{"formula": "alpha-gallium mononitride", "case": "nearest-neighbor Ge_Ga–Li_Ga pair, charge -1, Cs symmetry", "xc": "HSE06 at r2SCAN's lattice", "interatomic distance d_Li–N from the defect Li, averaged over 4 adjacent N atoms [angstrom]": 2.042}